1. fluorite-type SrCl₂, -1.2% isotropic strain within the (111) plane: HSE03 computed direct band gap 6.567 eV; vs observed: unstrained SrCl2 (Fm-3m): band gap = 7.5 eV
2. HgCd₃S₃Te [#160]: Stillinger-Weber (force field) (remark: without LO-TO splitting) ω_max(Γ) 370 cm-1
3. Cd₂Mg₂S₃Se [#25]: GGA-PBEsol cell volume per atom 24.4 Å³ per atom
4. Cd₃Hg₅S₆Se₂ [#156]: MACE-MPA-0 (machine-learned potential) ΔE_f -0.33 eV per atom